Simulation summary

Within DD-RSH-CAM, potassium replacing gallium in tetragonal ordered Ga0.5Al0.5Sb (P-4m2) (alloy with an ordered atomic arrangement) is found to have a distance from the K atom to its nearest neighbour, Sb (charge 0) of 3.10 Å, a displacement of the K atom from the lattice site (charge 0) of 1.11 Å, a distance from the K atom to its nearest neighbour, Sb (charge -1) of 3.11 Å, a displacement of the K atom from the lattice site (charge -1) of 1.23 Å, a distance from the K atom to its nearest neighbour, Sb (charge -2) of 3.09 Å and a displacement of the K atom from the lattice site (charge -2) of 1.22 Å.